DFT results

r2SCAN on HSE06 geometries predicts that substitutional oxygen on the carbon site paired with substitutional arsenic on the silicon site in 4H-carborundum [P6$_3$mc] (4H polytype, charge +2, spin 1/2, on the hexagonal site of C and the quasi-cubic site of Si, about Cs symmetry, nucleus: O with 3 Si at 1.84 to 1.85 Å, part of the defect, 2.56 Å from the atom with the most spin) has a ¹⁷O nuclear quadrupole coupling e²Qq/h of 5.97 MHz and an atomic spin population (Voronoi partitioning) of 0.111 electrons.